Calculated properties

crystal & symmetry & system & functional & result \\
\hline
cobalt diboride (CoB$_{2}$) & P6$_{3}$/mmc, No. 194 & lattice parameters set to RuB$_{2}$ values & r2SCAN & min. optical phonon freq. at Γ (imag. as negative) 161.6 cm^-1 \\
B2 ruthenium monosilicide & - & sheared by +1.12% between the [110] and [001] axes & r2SCAN & min. optical phonon freq. at Γ (imag. as negative) 222.4 cm^-1 \\
LuScS$_{2}$BrCl & Pmm2, No. 25 & - & HSE06+D3 & min. optical phonon freq. at Γ (imag. as negative) 57.36 cm^-1 \\
BaCaZnP2 & Cmc21 & - & PET-OMat-S (machine-learned potential) & min. optical phonon freq. at Γ (imag. as negative) 67.17 cm^-1; direction-averaged lattice contribution to the thermal conductivity at 300 K 2.099 W/m·K; mean phonon thermal conductivity κ$_{ph}$ at 300 K, excluding phonon-isotope scattering 2.113 W/m·K \\
iron monoboride (FeB) & Cmcm, No. 63 & - & r2SCAN & min. optical phonon freq. at Γ (imag. as negative) 249.4 cm^-1 \\
TaGe & I41md & - & HISS & min. optical phonon freq. at Γ (imag. as negative) 88.27 cm^-1 \\
LiTcF$_{6}$ & Fm-3m, No. 225 & - & SevenNet-0 (machine-learned potential) & min. optical phonon freq. at Γ (imag. as negative) -59.87 cm^-1 \\
HfZrRu2Sb2 & P-4m2 & +2.4% uniaxial strain along [110] & r2SCAN & min. optical phonon freq. at Γ (imag. as negative) 83.06 cm^-1 \\